A knocked-on silicon atom in disilicon dinitride oxide (Si2N2O) (sinoite structure, axes c < b < a, bonded to 3 N and 1 O, 200-atom cell at 0 K, recoil about 3° off [100] and 59° from pointing at a bonded neighbour, passing 1.5 Å from the N atom 0.9 Å ahead, single trajectory at 51.4 eV) was studied in r2SCAN molecular dynamics, where its primary knock-on atom (PKA) kinetic energy Ek at a simulation time of 36.26 fs equals 2.71 eV, its primary knock-on atom (PKA) kinetic energy Ek at a simulation time of 55.27 fs equals 0.20 eV, its primary knock-on atom (PKA) kinetic energy Ek at a simulation time of 83.15 fs equals 1.05 eV, its primary knock-on atom (PKA) kinetic energy Ek at a simulation time of 123.01 fs equals 0.25 eV, its primary knock-on atom (PKA) kinetic energy Ek at a simulation time of 184.8 fs equals 0.43 eV and its primary knock-on atom (PKA) kinetic energy Ek at a simulation time of 276.53 fs equals 0.01 eV.
Within r2SCAN molecular dynamics, a recoiling Ga atom in InGaAs2 (CuAu-ordered zinc blende structure, bonded to 4 As, 144-atom cell at 0 K, kicked about 3° off [001], 55° from pointing at a bonded neighbour, on a line that passes 1.9 Å from the As atom 4.6 Å ahead, one trajectory after a recoil of 14.3 eV) is found to have a primary knock-on atom (PKA) kinetic energy Ek at a simulation time of 652.35 fs of 0.03 eV.
A knocked-on gallium atom in cubic gallium antimonide (GaSb) [F-43m, #216] (E_PKA = 24.8 eV, one run, T = 0 K, 144 atoms, CN = 4 (Sb), initial velocity along [-1 0.15 0.55], 46° off the PKA→bonded neighbor vector, impact parameter b = 1.2 Å to Sb 4.9 Å ahead) was studied in r2SCAN molecular dynamics, where its primary knock-on atom (PKA) kinetic energy Ek at a simulation time of 5.39 fs equals 24.10 eV, its primary knock-on atom (PKA) kinetic energy Ek at a simulation time of 8.16 fs equals 23.28 eV, its primary knock-on atom (PKA) kinetic energy Ek at a simulation time of 12.41 fs equals 21.70 eV, its primary knock-on atom (PKA) kinetic energy Ek at a simulation time of 18.32 fs equals 19.90 eV, its primary knock-on atom (PKA) kinetic energy Ek at a simulation time of 25.96 fs equals 19.37 eV and its primary knock-on atom (PKA) kinetic energy Ek at a simulation time of 38.46 fs equals 16.77 eV.
A recoiling As atom in AlAs [F-43m] (bonded to 4 Al, 144-atom cell at 0 K, kicked along [1 0.08 0.09], 55° from pointing at a bonded neighbour, on a line that passes 1.5 Å from the Al atom 4.5 Å ahead, one trajectory after a recoil of 14.3 eV) was studied in r2SCAN molecular dynamics, where its primary knock-on atom (PKA) kinetic energy Ek at a simulation time of 60.81 fs equals 3.60 eV, its primary knock-on atom (PKA) kinetic energy Ek at a simulation time of 92.33 fs equals 0.79 eV, its primary knock-on atom (PKA) kinetic energy Ek at a simulation time of 136.15 fs equals 0.30 eV, its primary knock-on atom (PKA) kinetic energy Ek at a simulation time of 204.33 fs equals 0.10 eV and its primary knock-on atom (PKA) kinetic energy Ek at a simulation time of 301.72 fs equals 0.13 eV.
A knocked-on antimony atom in cubic aluminum antimonide (AlSb) [F-43m, #216] (E_PKA = 17.2 eV, one run, T = 0 K, 144 atoms, CN = 4 (Al), initial velocity along [-0.2 -1 -0.57], 29° off the PKA→bonded neighbor vector, impact parameter b = 1.3 Å to Al 2.3 Å ahead) was studied in r2SCAN molecular dynamics, where its primary knock-on atom (PKA) kinetic energy Ek at a simulation time of 859.94 fs equals 0.35 eV and its primary knock-on atom (PKA) kinetic energy Ek at a simulation time of 1293.34 fs equals 0.23 eV.
A knocked-on boron atom in cubic boron nitride (BN) [F-43m, #216] (E_PKA = 97.2 eV, one run, T = 0 K, 184 atoms, CN = 4 (N), initial velocity along [-1 0.15 0.55], 46° off the PKA→bonded neighbor vector, impact parameter b = 0.7 Å to N 2.9 Å ahead) was studied in r2SCAN molecular dynamics, where its primary knock-on atom (PKA) kinetic energy Ek at a simulation time of 2.17 fs equals 87.94 eV, its primary knock-on atom (PKA) kinetic energy Ek at a simulation time of 3.01 fs equals 83.95 eV, its primary knock-on atom (PKA) kinetic energy Ek at a simulation time of 4.45 fs equals 73.50 eV, its primary knock-on atom (PKA) kinetic energy Ek at a simulation time of 7.01 fs equals 16.67 eV, its primary knock-on atom (PKA) kinetic energy Ek at a simulation time of 10.07 fs equals 9.10 eV and its primary knock-on atom (PKA) kinetic energy Ek at a simulation time of 15.35 fs equals 5.23 eV.
Within r2SCAN molecular dynamics, a knocked-on fluorine atom in aluminum fluoride (AlF3) (α-AlF3 structure, struck atom bonded to 2 Al, 176-atom cell, T = 0 K, recoil about 3° off [11-20] and 39° off the nearest bond vector, passing 0.2 Å from the F atom 4.8 Å ahead, one 22.6 eV recoil run) is found to have a primary knock-on atom (PKA) kinetic energy Ek at a simulation time of 2.97 fs of 20.75 eV, a primary knock-on atom (PKA) kinetic energy Ek at a simulation time of 4.46 fs of 18.14 eV, a primary knock-on atom (PKA) kinetic energy Ek at a simulation time of 6 fs of 15.03 eV, a primary knock-on atom (PKA) kinetic energy Ek at a simulation time of 9.4 fs of 10.28 eV, a primary knock-on atom (PKA) kinetic energy Ek at a simulation time of 13.51 fs of 7.03 eV and a primary knock-on atom (PKA) kinetic energy Ek at a simulation time of 19.87 fs of 5.43 eV.
A knocked-on sulfur atom in tungsten disulfide (WS2) (2H polytype, 3-fold W-coordinated, 150-atom supercell at 0 K, r2SCAN+rVV10 lattice constants, recoil along [-0.18 -0.82 1 0.12], 50° from the nearest bond direction, impact parameter 0.8 Å to the W atom 3.9 Å ahead, single trajectory at a 11.9 eV recoil) was studied in r2SCAN molecular dynamics, where its primary knock-on atom (PKA) kinetic energy Ek at a simulation time of 42.22 fs equals 1.34 eV, its primary knock-on atom (PKA) kinetic energy Ek at a simulation time of 60.51 fs equals 0.54 eV, its primary knock-on atom (PKA) kinetic energy Ek at a simulation time of 92.26 fs equals 0.34 eV, its primary knock-on atom (PKA) kinetic energy Ek at a simulation time of 133.67 fs equals 0.11 eV, its primary knock-on atom (PKA) kinetic energy Ek at a simulation time of 199.03 fs equals 0.16 eV and its primary knock-on atom (PKA) kinetic energy Ek at a simulation time of 294.58 fs equals 0.16 eV.
Within r2SCAN molecular dynamics, a knocked-on phosphorus atom in cubic indium phosphide (InP) [F-43m, #216] (PKA bonded to 4 In, 144-atom supercell, T = 0 K, recoil about 3° off [111] and 68° from the direction to a bonded neighbor, impact parameter 2.2 Å with the In atom 4.4 Å ahead, single trajectory at a PKA energy of 9.09 eV) is found to have a primary knock-on atom (PKA) kinetic energy Ek at a simulation time of 4.31 fs of 8.70 eV, a primary knock-on atom (PKA) kinetic energy Ek at a simulation time of 5.84 fs of 8.45 eV, a primary knock-on atom (PKA) kinetic energy Ek at a simulation time of 8.96 fs of 7.89 eV, a primary knock-on atom (PKA) kinetic energy Ek at a simulation time of 12.2 fs of 7.37 eV, a primary knock-on atom (PKA) kinetic energy Ek at a simulation time of 17.26 fs of 6.70 eV and a primary knock-on atom (PKA) kinetic energy Ek at a simulation time of 26.29 fs of 5.45 eV.